Task: estimate the GGA-PBE result for RuMnO4 (ruthenium manganese oxide) in Cmmm (remark: doubtful).
Answer: density of electronic states g(E) within roughly 0.2 eV on either side of the Fermi level 0.481 states/eV per atom, spin polarisation near the Fermi level 31.93 % and largest atomic spin magnetic moment 2.350 μ_B

Q: What does GGA-PBEsol give for InBPSb in P3m1?
A: The elastic modulus C33 is 205.6 GPa, the elastic modulus C44 is 33.80 GPa, the Poisson's ratio (Hill) is 0.245, the Vickers hardness predicted by an empirical model is 7.162 GPa, the longitudinal wave speed cL in a polycrystal is 5.111 km/s and the shear sound speed (polycrystalline) is 2.969 km/s.